Computed values

r2SCAN predicts that the (103) surface of ScPd2 (I4/mmm) has an E_vac − EF of 4.1 eV.
r2SCAN gives a (10-10) slab of LiCu3 intermetallic (No. 194) an E_vac − EF of 3.9 eV.
r2SCAN predicts that the (31-2) η2-CuAl surface has an E_vac − EF of 4.4 eV.
r2SCAN+rVV10 gives the (0001) CaLaAlSiTe2 surface (No. 166) an E_vac − EF of 6.0 eV.
r2SCAN predicts that the (111) surface of B2 AuZn (Pm-3m) has an E_vac − EF of 4.6 eV.
r2SCAN gives a (105) slab of lanthanum rhodium silicide LaRh2Si2 (No. 139) an E_vac − EF of 3.3 eV.
r2SCAN predicts that the (0001) Ti4Hg2SiC2 surface (No. 194) has an E_vac − EF of 4.5 eV.
r2SCAN gives a (106) slab of Ni2PtGa3 intermetallic (No. 19) (spin-restricted) an E_vac − EF of 4.8 eV.
r2SCAN+rVV10 predicts that the (0001) surface of NiTe3 (P-3m1) (no spin) has an E_vac − EF of 4.9 eV.
r2SCAN gives the (112) surface of Fe3Co5 (Cmmm) an E_vac − EF of 4.4 eV.
r2SCAN gives a (001) slab of lanthanum yttrium palladium silicide LaYPd5Si2 (No. 123) an E_vac − EF of 2.5 eV.
r2SCAN gives a (041) slab of Fe2CoSn3 intermetallic (No. 65) an E_vac − EF of 4.3 eV.